DFT results

compound  case  theory  remark  minimum bond distance r$_{min}$(C–C) [Å]  longest C–C bond length [Å]  r(C-Sc) [Å]  height relative to the topmost heavy atom of the surface before adsorption [Å]
α-cristobalite SiO$_{2}$(101) surface with 4.9 single silanol groups per nm²  C atom (bonded to 3 C and Sc; one of 2 alike) of intact adsorbed Sc(MeCp)3, coverage 0.61 per nm²  r2SCAN+rVV10  partly dissociated, with a bond stretched by over 18%  1.41  1.50  2.52  3.5